Task: estimate the DFT-PBE result for Sr2Fe2OS2F2 [I4/mmm] (+2% uniaxial strain along [100]).
Answer: net magnetic moment μ 0.9 Bohr magnetons per atom